Computed values

[r2SCAN] CaPdAl6 (P4/mmm, tetragonal), (001) in-plane biaxial strain of -2.4%, no out-of-plane cell relaxation: lowest Γ-point phonon frequency excluding acoustic modes (imaginary reported as negative) = 118.2 cm⁻¹
[LDA] ordered Mg0.5Cd0.5SnP2 (I-4, tetragonal): E_f = -0.20 eV per atom
[rev-vdW-DF2] BaAuIn2Ge (I4mm) (remark: doubtful: it includes the strain energy of another functional's geometry): E_f = -0.53 eV per atom
[r2SCAN] Mn2CoGa (F-43m), +1.2% biaxial strain in the (001) plane: D_calc = 7.709 g cm⁻³, average nearest-neighbour interatomic distance = 2.556 Å, minimum distance from Ga to its nearest neighbors = 2.556 Å, distance from Ga to its farthest first-shell neighbor = 2.556 Å, lattice strain Δd/d0 of the (001) planes = -1.961 %
[PBEsol] Bi4O4TeS (Cmmm): V/N = 18.7 A^3/atom
[HSE06+D3] XeF2 (I4/mmm), at 4 GPa: computed lowest direct band-gap energy E_dir = 4.126 eV
[PET-OMAD-S (machine-learned potential)] PtCu2Al4 (Cmmm, orthorhombic): V/N = 14.5 A^3/atom
[LDA] AuCl (I41/amd): computed lowest direct band-gap energy E_dir = 1.630 eV
[WC] HfNbPd (P4/nmm): computed band-gap energy = 0.00 eV
[PET-OMat-S (machine-learned potential)] SrPbCu2Sb2 (P-3m1, trigonal): C44 = 26.57 GPa, Poisson's ratio (Voigt–Reuss–Hill average) = 0.269, longitudinal wave speed cL in a polycrystal = 3.458 km/s, isotropic aggregate VS = 1.942 km/s, Debye characteristic temperature from elastic data = 217.7 K
[MS1] AgCd2GaTe4 (I-42m, tetragonal), ε_biax = +0.5% in the (001) plane: strain energy Es = 0.236 meV/atom, mean in-plane stress (negative in compression) = 0.233 GPa
[PBEsol] Sc2AgSn (Fm-3m, cubic) (remark: doubtful: two programs disagree under PBEsol): electron-phonon interaction constant lambda = 0.440